Computed values

| crystal | system | functional | remark | result |
|---|---|---|---|---|
| anatase-type TiO2 containing 1 oxygen vacancy and 2 Ti-site Dy for every 12 formula units | relaxed to zero stress, lowest-energy configuration sampled, SG P1 | r²SCAN+rVV10 | not checked against measurements; the anatase cell is partly reconstructed | average bond length d_av of Ti 1.914 Å; d_min of Ti bonds 1.798 Å; effective coordination number of Ti 5.1; greatest distance of any Ti atom from its ideal site 0.67 Å; average bond length d_av of Dy 2.295 Å; d_min of Dy bonds 2.159 Å |
| (Y, Li) co-doped anatase TiO2 (2 Y_Ti + 2 Li_i in 8 f.u.) | lowest-energy config. found, stress = 0, SG P-1 | r²SCAN+rVV10 | not checked against measurements; the anatase cell is partly reconstructed | average bond length d_av of Ti 1.916 Å; d_min of Ti bonds 1.827 Å; effective coordination number of Ti 5.2; greatest distance of any Ti atom from its ideal site 0.59 Å; average bond length d_av of Y 2.328 Å; d_min of Y bonds 2.219 Å |